Calculated properties

At the the study of adsorption in HSE06+D4 (starting from r2SCAN's structures) level, a (0001) slab of La2AgAl3 [R-3m, No. 166] shows an adsorption energy of OH by HSE06+D4 of -1.76 eV, an adsorption energy of Cl by HSE06+D4 of -2.58 eV and an adsorption energy of Cl less that of OH by HSE06+D4 of -0.82 eV. According to the study of adsorption in HSE06+D4 (starting from r2SCAN's structures), a (0 1 0) slab of BiMg2O2(AsO4) [Cmcm, No. 63] has an adsorption energy of OH by HSE06+D4 of 1.28 eV. At the the study of adsorption in HSE06+D4 (starting from r2SCAN's structures) level, the (100) surface of PrTaO4 [I41/amd] shows an adsorption energy of OH by HSE06+D4 of 2.01 eV. At the the study of adsorption in HSE06+D4 (starting from r2SCAN's structures) level, a (0 1 0) slab of Zn3V2TeO10 [P21/c, No. 14] shows an adsorption energy of OH by HSE06+D4 of 1.77 eV. According to the study of adsorption in HSE06+D4 (starting from r2SCAN's structures), a (1 0 0) slab of TbBiV2O8 [I-4m2, No. 119] has an adsorption energy of OH by HSE06+D4 of 2.20 eV. According to the study of adsorption in HSE06+D4 (starting from r2SCAN's structures), a (0 1 0) slab of LaYO2(O2) [Cm, No. 8] has an adsorption energy of OH by HSE06+D4 of 0.78 eV. At the the study of adsorption in HSE06+D4 (starting from r2SCAN's structures) level, a (1 0 1) slab of Zn3Mo2O9 [P21/m, No. 11] shows an adsorption energy of OH by HSE06+D4 of 2.26 eV. At the the study of adsorption in HSE06+D4 (starting from r2SCAN's structures) level, a (1 0 1) slab of olivine-type LiMgAsO4 shows an adsorption energy of OH by HSE06+D4 of 2.11 eV. According to the study of adsorption in HSE06+D4 (starting from r2SCAN's structures), the (101) surface of Ba3VO5 [I4/mcm] has an adsorption energy of OH by HSE06+D4 of -1.98 eV. At the the study of adsorption in HSE06+D4 (starting from r2SCAN's structures) level, a (1 0 -1) slab of LaAsO3 [P21/m, No. 11] shows an adsorption energy of OH by HSE06+D4 of 1.27 eV. According to the study of adsorption in HSE06+D4 (starting from r2SCAN's structures), the (010) surface of SrLaFeSnO6 [Pc] has an adsorption energy of OH by HSE06+D4 of 0.00 eV. At the the study of adsorption in HSE06+D4 (starting from r2SCAN's structures) level, a (0 1 0) slab of monoclinic indium tantalate shows an adsorption energy of OH by HSE06+D4 of 2.10 eV. At the the study of adsorption in HSE06+D4 (starting from r2SCAN's structures) level, the (0001) surface of ilmenite-type MnGeO3 [R-3] shows an adsorption energy of OH by HSE06+D4 of 0.57 eV. According to the study of adsorption in HSE06+D4 (starting from r2SCAN's structures), a (0 0 1) slab of monoclinic aluminum niobate has an adsorption energy of OH by HSE06+D4 of 1.84 eV. At the the study of adsorption in HSE06+D4 (starting from r2SCAN's structures) level, a (10-14) slab of double perovskite La2MgGeO6 shows an adsorption energy of OH by HSE06+D4 of 1.18 eV. According to the study of adsorption in HSE06+D4 (starting from r2SCAN's structures), a (1 1 0) slab of Ge2VO6 [C2/c, No. 15] has an adsorption energy of OH by HSE06+D4 of 0.06 eV. At the the study of adsorption in HSE06+D4 (starting from r2SCAN's structures) level, a (1 0 0) slab of zircon-type lutetium orthovanadate [I41/amd, No. 141] shows an adsorption energy of OH by HSE06+D4 of 2.25 eV. According to the study of adsorption in HSE06+D4 (starting from r2SCAN's structures), a (1 1 0) slab of ScZrN2 [P4/mmm, No. 123] has an adsorption energy of OH by HSE06+D4 of -1.38 eV. At the the study of adsorption in HSE06+D4 (starting from r2SCAN's structures) level, the (010) surface of ZnSiO3 [Cmme] shows an adsorption energy of OH by HSE06+D4 of 2.26 eV. According to the study of adsorption in HSE06+D4 (starting from r2SCAN's structures), a (01-12) slab of Ba3W2O9 [R-3c, No. 167] has an adsorption energy of OH by HSE06+D4 of 2.02 eV. According to the study of adsorption in HSE06+D4 (starting from r2SCAN's structures), the (010) surface of La2Ti2O7 [Cmc21] has an adsorption energy of OH by HSE06+D4 of 2.223 eV. At the the study of adsorption in HSE06+D4 (starting from r2SCAN's structures) level, the (311) surface of murdochite-type Ni6MnO8 [Fm-3m] shows an adsorption energy of OH by HSE06+D4 of -0.443 eV. At the the study of adsorption in HSE06+D4 (starting from r2SCAN's structures) level, a (1 0 0) slab of niobium monoxide (NbO) [Pm-3m, No. 221] (slab: large) shows an adsorption energy of OH by HSE06+D4 of -1.63 eV. According to the study of adsorption in HSE06+D4 (starting from r2SCAN's structures), the (11-3) surface of CaBiO3 [P21/c] (remark: at this coverage) has an adsorption energy of OH by HSE06+D4 of 0.64 eV. According to the study of adsorption in HSE06+D4 (starting from r2SCAN's structures), a (1 1 0) slab of SrNdCrO4 [I4mm, No. 107] has an adsorption energy of OH by HSE06+D4 of -0.71 eV. According to the study of adsorption in HSE06+D4 (starting from r2SCAN's structures), a (0 0 1) slab of calcium pyrovanadate (Ca2V2O7) [P-1, No. 2] has an adsorption energy of OH by HSE06+D4 of 2.19 eV. According to the study of adsorption in HSE06+D4 (starting from r2SCAN's structures), a (10-10) slab of 2H-YCuO2 has an adsorption energy of OH by HSE06+D4 of 0.38 eV. At the the study of adsorption in HSE06+D4 (starting from r2SCAN's structures) level, a (1 1 -1) slab of Lu2O2(O2) [C2/m, No. 12] (slab: large) shows an adsorption energy of OH by HSE06+D4 of 1.59 eV. According to the study of adsorption in HSE06+D4 (starting from r2SCAN's structures), a (0 1 1) slab of BaGd2ZnO5 [Pnma, No. 62] has an adsorption energy of OH by HSE06+D4 of 0.47 eV. At the the study of adsorption in HSE06+D4 (starting from r2SCAN's structures) level, a (1 0 1) slab of LiNiSbO4 [Imma, No. 74] shows an adsorption energy of OH by HSE06+D4 of 0.16 eV. According to the study of adsorption in HSE06+D4 (starting from r2SCAN's structures), a (10-10) slab of Li2Fe3SbO8 [P63mc, No. 186] has an adsorption energy of OH by HSE06+D4 of 1.407 eV. According to the study of adsorption in HSE06+D4 (starting from r2SCAN's structures), the (20-1) surface of Ga4SnO8 [C2/m] has an adsorption energy of OH by HSE06+D4 of 1.57 eV.